DFT results

Crystal  Space group  System  Functional  Remark  Result
LiRuGa2  Fm-3m, no. 225  -  RPBE + Boltzmann transport with electron-phonon scattering  the same calculation in r2SCAN missed its lab check  phonon-limited resistivity at 295 K 20.7 μΩ cm; electron mean free path at 295 K, as ρλ over the phonon-limited resistivity 4.31 nm
LiIrGa2  Fm-3m  -  r2SCAN + Boltzmann transport  this method missed its lab check  phonon-limited resistivity at 295 K 17.5 μΩ cm; phonon-limited resistivity at 373 K 22.3 μΩ cm; phonon-limited resistivity at 673 K 40.6 μΩ cm
Mg2Cu  Fddd, no. 70  lattice parameters ordered a < b < c  r2SCAN + Boltzmann transport  this method missed its lab check  phonon-limited resistivity at 295 K (along a) 5.26 μΩ cm; phonon-limited resistivity at 295 K (along b) 6.65 μΩ cm; phonon-limited resistivity at 295 K (along c) 7.38 μΩ cm; phonon-limited resistivity at 295 K (averaged over directions) 6.30 μΩ cm
L12 lanthanum tristannide  Pm-3m, no. 221  -  r2SCAN + Boltzmann transport with electron-phonon scattering  this method missed its lab check  phonon-limited resistivity at 295 K 26.8 μΩ cm; electron mean free path at 295 K, as ρλ over the phonon-limited resistivity 3.56 nm